Computed values

CsNa2Sb [Fm-3m] / PBEsol+D3 / average electron effective mass 0.27 m0
C6H8O4 [P1], +3.6% biaxial strain in the (010) plane / r2SCAN+D3(BJ) (remark: doubtful) / average electron effective mass 3.14 m0
CTe14 [R-3m] / LDA+SOC / average electron effective mass 0.16 m0
Pb2Cd4SSe5 [P3m1] / r2SCAN / average electron effective mass 0.22 m0
SnO [Pmn21], -1.5% biaxial strain in the (100) plane / rev-vdW-DF2 / average electron effective mass 0.32 m0
Lu2Cu2SrPbS6 [Amm2] / HISS (remark: doubtful) / average electron effective mass 0.60 m0
K2CaPbBr6 [Fm-3m] / PBEsol (remark: doubtful) / average electron effective mass 0.41 m0
Ag3CuSe2 [Ibam] / r2SCAN / average electron effective mass 0.22 m0